Computed values

C14H6Dy2K2O18 (P-1) was studied in r2SCAN+rVV10 shifted to the HSE06 gap, where its refractive index at 589 nm in a direction 36° from the a axis equals 1.63, its refractive index at 589 nm for light polarized at 20° to b equals 1.72 and its index of refraction at 589 nm for light polarized 53° from the c-axis equals 1.84.
Pb2LiCsBr6 (R3) was studied in r2SCAN shifted to the HSE06 gap+SOC, where its computed energy difference ΔE (absorption onset minus band gap) equals 0.09 eV, its direct optical absorption onset E_onset at 10 μm⁻¹ equals 3.00 eV, its optical absorption coefficient for vertical transitions at a wavelength of 589 nm equals 0.00 per μm and its ideal solar conversion efficiency of a 0.5 micron thick PV cell without phonon-assisted absorption equals 13.3 %.